Calculated properties

r2SCAN run on Ag8PbMg16CdGa6S32 (space group P-42m), (110) surface (remark: may be polar) finished: surface energy = 0.57 J/m²
r²SCAN+rVV10 run on SnTe (11-26) (space group P6₃/mmc) finished: surface energy = 0.35 J/m²
r2SCAN run on cotunnite-type BaF₂ (100) finished: surface energy = 0.49 J/m²; vs measured: BaF2 (fluorite, Fm-3m): surface energy = 0.28 J/m² (controlled cleavage)
r2SCAN run on Ni₄ScGe₂ (210) (space group P4₂/mnm), spin polarization neglected finished: surface energy = 1.76 J/m²
r2SCAN run on LaPtGa6 (space group P4/mmm), (102) surface finished: surface energy = 0.95 J/m²
r²SCAN+rVV10 run on Bi₁₇GdTe₁₇Se₁₈S (10-1) (space group Cm) finished: surface energy = 0.32 J/m²
r2SCAN run on V₃SnPb₃NaO₁₂ (0001) (space group P-3) finished: surface energy = 0.26 J/m²
r²SCAN+rVV10 run on PtGe₅As₂ (11-2) (space group P-1) finished: surface energy = 1.08 J/m²